First-principles data

Within HSE06 hybrid DFT, the •Si≡N3 defect near the interface of Si₃N₄ on polar-face GaN (5.1 Å into the amorphous Si3N4 from interface 2, the N face, (000-1), of GaN against Si3N4, total charge 0, reaction: Si-H + H′2 → Si-H′ + HH′) (remark: one path at one site in one model; not checked against measurements) is found to have a reaction energy (final less initial state) of 0.00 eV.
Within r2SCAN meta-GGA, V_O near the a-HfO₂/a-InGa₃Zn₂O₈ interface (0.7 Å into the amorphous InGa3Zn2O8 from interface 1, total charge 0, reaction: the O vacancy + H2 → 2 H on its cations) (remark: one path at one site in one model; an end point may not be fully relaxed; the products have a lower arrangement; not checked against measurements) is found to have a reaction energy (final less initial state) of 1.00 eV.
Within HISS, the •Si≡N3 defect near the interface of Si₃N₄ on polar-face Al₀.₂₅Ga₀.₇₅N (1.0 Å into the amorphous Si3N4 from interface 2, the N face, (000-1), of Al0.25Ga0.75N against Si3N4, total charge 0, reaction: Si-H → bare Si + H on a nearby anion) (remark: one path at one site in one model; not checked against measurements) is found to have a reaction energy (final less initial state) of 1.75 eV.
Within HSE06 hybrid DFT, vacant O site near the junction of Si₄O₅N₂ with the (001) surface of Si (0.3 Å into the amorphous Si4O5N2 from interface 1, total charge +1, reaction: Si-H-Si → Si-Si + H on a nearby anion) (remark: one path at one site in one model; an end point may not be fully relaxed; the path dips below its start; the products have a lower arrangement; not checked against measurements) is found to have a reaction energy (final less initial state) of 1.18 eV.
Within HISS, a dangling bond on an As atom bonded to one Al, one Ga and one In, near the interface of Al<sub>2</sub>O<sub>3</sub> with As-terminated In<sub>0.5</sub>Ga<sub>0.5</sub>As(001) (1.0 Å into the In0.5Ga0.5As from interface 2, the lower As-terminated (001) face of In0.5Ga0.5As against Al2O3, total charge 0, reaction: As-H + H′2 → As-H′ + HH′) (remark: one path at one site in one model; an end point may not be fully relaxed; the path dips below its end; not checked against measurements) is found to have a reaction energy (final less initial state) of 0.00 eV.
a Si dangling bond (backed by two Si and one O) near the interface of SiO2 on Si(001) (1.2 Å into the Si from interface 1, total charge 0, reaction: Si• + HF → Si-F + H) was studied in r2SCAN+rVV10 (remark: one path at one site in one model; the released atom ends up bonded, not free; not checked against measurements), where its reaction energy (final less initial state) equals -1.04 eV.
A Si dangling bond (backed by two Si and one Ge, a model of the Pb1 centre) near the interface of SiO₂/Si₀.₇₅Ge₀.₂₅(001) strained to Si (1.0 Å into the Si0.75Ge0.25 from interface 1, total charge 0, reaction: Si• + HCl → Si-Cl + H) was studied in LC-ωPBE (remark: one path at one site in one model; not checked against measurements), where its reaction energy (final less initial state) equals 1.21 eV.
a Si dangling bond (backed by three C) near the interface of SiO2 on the polar faces of 4H-SiC (0.8 Å into the 4H-SiC from interface 1, the Si face, (0001), of 4H-SiC against SiO2, total charge 0, reaction: Si-H + NH3 → Si-NH2 + H2) was studied in r2SCAN meta-GGA (remark: one path at one site in one model; the bonds that change differ from those named; not checked against measurements), where its reaction energy (final less initial state) equals 0.13 eV.